aqueous-phase conversion of [GeF₄(OH)(H₂O)]⁻ to [GeF₅(H₂O)]⁻ by HF with release of H₂O by PBE0-D3(BJ)/SMD//B3LYP-D4 with 12 explicit outer waters (remark: not checked against measurements, and ωB97M-V/SMD's mean absolute error on binding constants is 1.8 log units) → decimal logarithm of the equilibrium constant K at 25 °C 4.3
ZrO₂, tetragonal, S.G. P42/nmc, N on 3.12% of anion sites, compensating O vacancies on 1.56% of O sites, clamped to the polar phase's (111) plane at -2% biaxial strain, in its own lowest orientation, Zr32O61N2 cell by r2SCAN+rVV10 → ⟨Z*⟩ of Zr 5.41 e, ⟨Z*⟩ of O -2.73 e, ⟨Z*⟩ of N -3.37 e
amorphous HfO₂ with 6.7×10¹⁴ OH/cm², (cyclopentadienyl)tris(dimethylamido)hafnium adsorbed on a full inhibitor layer of acetylacetone (enol) (bound by Hacac + OH* → C5H7O2* + H2O; 3.3 per nm²), less one molecule per cell,, 1.19 nm² cell by r2SCAN+rVV10 (remark: not checked against measurements; one patch of a glass that a learned potential made) → ΔE_ads for the molecularly adsorbed state (negative = stable) -0.74 eV
Pmmn Cu3Al(100) with one adsorbed O atom per cell, 92 Å² surface cell, with the a axis shorter than b by LAK + Boltzmann transport (remark: the same calculation in r2SCAN missed its lab check on pure metals) → complement of the specularity parameter, 1 - p (0 for specular scattering) 0.438, resistivity increase due to surface scattering times film thickness, per surface, for thick films, averaged over the direction of current flow 7.73 μΩ cm nm, surface-scattering contribution to the resistivity–thickness product per surface, thick-film limit, current along [001] 6.96 μΩ cm nm, surface-scattering contribution to the resistivity–thickness product per surface, thick-film limit, current along [010] 8.51 μΩ cm nm, diffuse scattering cross section per defect 30.7 Å², increase in ρt over the clean surface, normalized to 1 defect per nm² 5.43 μΩ cm nm
Al_3 cluster on Si(111):H with each top-layer Si atom bonded to one H, lowest form found, unreacted with the surface by PBEsol (remark: the same calculation in r2SCAN+rVV10 missed its lab check; rests on an intact structure that is metastable against reacting with the surface; the flat form may be barely stable, or a saddle; the flat form isn't level) → Eb = [n E_adatom/slab − E_cluster/slab − (n − 1) E_slab]/n 0.52 eV, single-atom removal energy, referenced to an isolated adatom on the surface 0.84 eV, formation energy per metal atom (reference: bulk metal) 1.92 eV, average binding energy per atom of the supported cluster, free-atom reference (positive = bound) 1.88 eV
wurtzite (B4) ZnO with a bare (101̄0) surface, C atom (in C2H6N; bonded to 3 H and N; one of 4 alike) of the adsorbed product of the step Hf(NMe2)3* → Hf(NMe2)2* + NMe2* (earlier: Hf(NMe2)4 dissociates at its bond to NMe2), coverage 0.75 per nm² by HSE06 ΔSCF on r2SCAN+rVV10 geometries (remark: its lab check passed, but had no case like this; the product may have lower forms) → BE(C 1s) relative to E_vac of the surface prior to adsorption (single-line experimental calibration) 290.70 eV
gas-phase ion-pair formation e⁻ + FeCp2 → FeCp⁺ + Cp⁻ + e⁻ by ωB97M-V//ωB97X-D3(BJ) (remark: not checked against measurements) → thermodynamic threshold (T = 0 K) 8.97 eV
the reaction Cu(hfac)2* → Cu(CF3C(O)CC(CF3)O)(hfac)* + H* on Al-terminated θ-CuAl2(001) precovered with 21.9 Cu per nm², 1.83 nm² cell, hfac: hexafluoroacetylacetonate by harmonic transition-state theory on rev-vdW-DF2 (remark: this method missed its lab check on clean surfaces' barriers; the surface itself rearranges; counts from the reactant's rearranged layer; the layer is metastable; may be too fast, as any rise to the separated fragments isn't counted) → log10 of the probability of reaction per surface impingement from the gas at 300 °C 0.0
Cu (Fm3̄m), Cu-site Ru at the energy barrier top for 1/2[11̄0] shear on (110) by RPBE on r2SCAN geometries (remark: not checked against measurements) → E_seg at the site nearest the fault plane, negative for binding 0.232 eV, ΔE_seg (most favorable site near the fault, negative = segregation favored) 0.015 eV
clean NiAl(110) with adsorbed SiI₄, coverage 1.08 per nm², intact by r2SCAN+rVV10 in VASP (remark: this method missed its lab check; at best metastable, as a reacted form is lower in r2SCAN+rVV10) → Ead (negative values indicate attraction to the surface) -0.72 eV
GaP (F4̄3m), coherent twin interface on the (111) plane, a rotation twin, with 2×10²⁰ free electrons per cm³ by r²SCAN → excess volume per unit fault area, ΔV/A 0.013 angstrom
one Rh atom on free-standing pristine monolayer GaS by rev-vdW-DF2 on r2SCAN+rVV10 geometries (remark: not checked against measurements; may not be converged; a trap on the path costs more to leave) → cross-layer diffusion barrier starting at the landing site 0.14 eV
gas-phase unimolecular decomposition of the CuCl(CO) cation to Cu(CO) + Cl⁺ by ωB97M-V//ωB97X-D3(BJ) (remark: not checked against measurements) → fragmentation energy at 0 K 8.04 eV
bare AlN(101̄0) surface, Cl atom (bonded to Al of the surface) of reacted SiH2Cl2 (split into ClH2Si (on Al and N) and Cl (on Al)), coverage 1.08 per nm² by r2SCAN on r2SCAN+rVV10 geometries (remark: other products may be lower) → ground-state Bader charge of Cl -0.80 e, Bader charge on Cl in the core-hole state, including the charge of the hole -0.02 e, Bader electrons gained by the adsorbate upon core-hole creation (overestimates the charge transfer) 0.17
sulfur-containing Σ = 3 (110) twist boundary in body-centred cubic Mo, substituting for Mo, 2.37 solute atoms per nm² by r²SCAN (remark: the solute changed the boundary's structure) → minimum S-Mo internuclear distance 2.37 angstrom, Bader charge of the S solute -1.10 e, expansion normal to the boundary relative to the clean boundary -0.07 angstrom
COOH on the Ni/Si-terminated NiSi(010) surface (b < a < c setting) by r2SCAN+rVV10//rev-vdW-DF2 (remark: the same calculation in rev-vdW-DF2 missed its lab check) → reaction energy to form it from the gases H₂O, CH₄ and H₂ 1.00 eV